formula & symmetry & system & functional & average DOS within approximately ±0.4 eV of the Fermi level [states/eV per atom] \\
\hline
Ti$_3$In & Pm-3n & $\mathrm{Ti_{In}}^{×}$ center, calculated in a cell of 32 atoms & r2SCAN+SOC & 1.296 \\
MoAl$_5$ & R-3c & $\mathrm{Zr_{Mo}}$ center, 1/8 substitution & DFT-PBEsol & 0.237 \\
W$_4$Ge$_3$Si$_5$ & Amm2 & - & DFT-r2SCAN & 0.142 \\
Y3Cu4Si2 & C2/m & neutral Cu vacancy (next to 1 Cu and 2 Si), 27-atom cell & DFT-HSE06 & 0.345 \\